AlCu3 [P-6m2] by DFT (PBEsol) => formation energy -0.05 eV/atom; vs expt.: AlCu3 (phase not stated): formation enthalpy -16.8 kcal/mol (298 K)
LiAuSn [P6₃/mmc] by r2SCAN meta-GGA => formation energy -0.45 eV/atom
GaBP₂ [P-4m2] by PET-OMAD-S (machine-learned potential) => formation energy -0.23 eV/atom
Au₂CuAl [I-4m2] by AM05 => formation energy -0.28 eV/atom
TaNb₂ [Fd-3m] by PET-MAD-S 1.6 (machine-learned potential) => formation energy 0.13 eV/atom
LaCu₂ [P6/mmm] by DFT (PBEsol) => formation energy -0.17 eV/atom
Ba2InTaO6 [Fm-3m] by r2SCAN meta-GGA => formation energy -3.01 eV/atom
NbMo [P4/mmm], (3+3) SL by MACE-MPA-0 (machine-learned potential) => formation energy -0.06 eV/atom